{"formula": "Na2ThAs2", "sg": "P-3m1", "xc": "PET-OMat-S (machine-learned potential)", "volume [Å³/atom]": 27}
{"formula": "wurtz-kesterite copper zinc silicon sulfide", "case": "+2% uniaxial strain along [100]", "xc": "r²SCAN", "lowest optical phonon at the zone centre (negative if imaginary) [cm⁻¹]": 70.50, "mean electronic relative permittivity": 6.750, "long-wavelength refractive index (mean over directions)": 2.598}
{"formula": "CdScAlSe3Te", "sg": "No. 1", "xc": "PBEsol", "lowest optical phonon at the zone centre (negative if imaginary) [cm⁻¹]": 46.28, "mean electronic relative permittivity": 7.256, "long-wavelength refractive index (mean over directions)": 2.694}
{"formula": "Ti3Cr2", "sg": "No. 166", "xc": "r²SCAN", "volume [Å³/atom]": 15}
{"formula": "Ca3PdAg2", "sg": "No. 123", "xc": "r²SCAN", "volume [Å³/atom]": 24}
{"formula": "CsRbPtH2", "sg": "No. 160", "xc": "r²SCAN", "electron effective mass [m_e]": 0.70}
{"formula": "Cu3AsTe2Se2", "sg": "No. 5", "case": "+2% uniaxial strain along [001]", "xc": "PBEsol", "remark": "without LO-TO splitting", "highest zone-center phonon [cm-1]": 219}
{"formula": "AlAsSiSe", "sg": "No. 156", "case": "+2% uniaxial strain along [11-20]", "xc": "HSE06+D3", "remark": "without LO-TO splitting", "highest zone-center phonon [cm-1]": 502}